Formula	System	Method	Quadrupole coupling eQVzz/h of ⁶⁹Ga [MHz]	Net spin on the atom (in its Voronoi cell) [electrons]
gallium nitride (GaN)	platinum atom occupying a gallium lattice site (Pt_Ga), charge -1, spin 1, about C3v symmetry, nucleus: Ga with 4 N at 1.90 to 1.96 Å, 3.03 Å from the atom with the most spin, mean of 3 alike	DD-PBE0 on HSE06 geometries	-12.1	0.009